Computed values

Task: estimate the DFT (PBEsol) result for Hf₃Cr₂C₄N (No. 160) (remark: doubtful).
Answer: density 10.98 g/cm³, mean distance to the nearest neighbour 2.167 Å, lattice constant a 3.167 Å, lattice constant c 36.64 Å and mean distance from the Cr site to its 6 nearest neighbours 2.121 Å